[TASK on r²SCAN+rVV10 geometries] NbN/Hf0.5Zr0.5O2/NbN capacitor (polar Pca2_1 (001) film, (110) electrodes, short-circuited), cation-ordered monodomain film of 8 cation layers, rocksalt NbN electrodes strained to the film lattice, sharp interfaces, P relative to cubic fluorite (remark: the same calculation in r2SCAN+rVV10 missed its lab check; includes any change in the interface's bonding): change in the electron barrier on polarization switching (pointing away from the electrode minus toward it) = 1.47 eV
[LDA on r²SCAN+rVV10 geometries] short-circuited capacitor of tetragonal P4mm KNbO3(001) with TiC(001) electrodes, 16 cation planes thick, ending in NbO2 below and KO above, rock-salt TiC strained to fit the film, abrupt single-domain model, polarized away from the top interface (remark: not checked against measurements; the electrode is strained by up to 8.1%; sensitive to the k-mesh; carriers spilled into the film in r2SCAN+rVV10, so barriers and fields reflect a pinned band edge, not the interface): out-of-plane electric field in the film (negative if it opposes the polarization) = -1.7 MV/cm
[DFT (LDA)] wurtzite GaN with Zn on 33.3% of the cation sites and Ta on 16.7% of the cation sites, stress-free, one quasi-random Ga24Zn16Ta8N48 cell (remark: not checked against measurements): electromechanical coupling kt² = 7.3 %
[transition-state theory on optB88-vdW//r²SCAN+rVV10] clean (0001) facet of Ru, tetrakis(dimethylamido)hafnium adsorbed on a full inhibitor layer of bis(dimethylamino)dimethylsilane (bound by SiMe2(NMe2)2 → SiC6H17N2* + ½ H2; 1.9 per nm²), less one molecule per cell,, in-plane cell area 1.57 nm², pressure of the gas 10 Pa (remark: not checked against measurements; with estimated vibrations): log10 of the equilibrium fractional coverage by the intact molecule, ignoring reactions (250 °C) = -3.1
[LAK on r²SCAN geometries] InGaZnO4 (amorphous, low density, 5.24 g/cm³), O atom (bonded to 1 In, 1 Ga and 1 Zn at 1.83 to 2.30 Å), sample 5, generated by quenching, no defect introduced (remark: such values missed their lab check; a learned potential made the glass): quadrupole coupling C_Q of ¹⁷O = 4.22 MHz
[harmonic transition-state theory on RPBE//rev-vdW-DF2] decomposition of adsorbed Co(cyclo[C(CHCH3)CHCHCHCH]) to an adsorbed cobalt atom and adsorbed cyclo[C(CHCH3)CHCHCHCH] on the CoAl(110) surface terminated by both aluminum and cobalt (remark: may include the slab's own magnetism; the program warned about an electronic state; the barrier may be far too high, as the path may not begin at the reactant's lowest pose): log10 of the backward rate constant in s⁻¹ (300 °C, per site at unit coverages) = 7.6
[DFT-PBEsol] Be-doped wurtzite Al0.67Sc0.33N with 6.25% cation substitution and compensating N vacancies on 2.08% of N sites, fully relaxed, single Al29Sc16Be3N47 SQS, single domain (remark: not checked against measurements): piezoelectric constant e33 = 2.77 C/m², piezoelectric constant e31 = -0.67 C/m², piezoelectric constant e15 = -0.24 C/m², piezoelectric constant e31,f of a clamped film = -2.57 C/m²
[DFT-r2SCAN] amorphous 1:3:6 indium-gallium-zinc oxide, Ga atom (bonded to 4 O; 2.26 Å from the defect) at interstitial H (charge -1; as a hydroxyl; nearest metals Ga at 2.3 Å, Zn at 2.4 Å, Zn at 2.5 Å, Zn at 2.6 Å and Zn at 2.6 Å) (remark: such values missed their lab check; a learned potential made the glass; metals trap two of the electrons, and in HSE06 such forms are almost never as stable as charge +1; includes a lasting rearrangement of the glass): quadrupole coupling C_Q of ⁷¹Ga = -20.4 MHz, field-gradient asymmetry η = 0.87
[r²SCAN+rVV10] lone chromium adatom on suspended monolayer 1H-MoS2 with a molybdenum monovacancy, at the relaxed adatom position (remark: this method missed its lab check): distance from the sheet's mid-plane = 0.00 Å
[scalar-relativistic r²SCAN] free pair of neutral argon and ruthenium atoms, most stable electronic state found: energy of the next electron configuration found above the lowest (1.1 Å apart) = 0.29 eV, energy of the next electron configuration found above the lowest (1.2 Å apart) = 0.85 eV, energy of the next electron configuration found above the lowest (1.3 Å apart) = 0.92 eV, energy of the next electron configuration found above the lowest (1.4 Å apart) = 0.47 eV, energy of the next electron configuration found above the lowest (1.5 Å apart) = 0.05 eV, energy of the next electron configuration found above the lowest (1.6 Å apart) = 0.07 eV
[transition-state theory with Eckart tunneling on ωB97M-V//ωB97X-D3(BJ)] the gas-phase addition MoO2Br2 + HCl → MoO(OH)Br2Cl (remark: not checked against measurements; part of the path wasn't followed, so the barrier may be higher; may be far slower at low pressure): log10 of the reaction probability per collision (100 °C, high-pressure limit) = -13.4, log10 of the reaction probability per collision (200 °C, high-pressure limit) = -11.5, log10 of the reaction probability per collision (300 °C, high-pressure limit) = -10.2, log10 of the reaction probability per collision (400 °C, high-pressure limit) = -9.3
[CCSD(T)//ωB97X-D3(BJ)] dissociation of an isolated MoO2H2 molecule into MoO2H and H⁻ upon capture of a free electron (remark: not checked against measurements; some of this molecule's thresholds have a large triples correction): thermochemical threshold energy at 0 K = 2.32 eV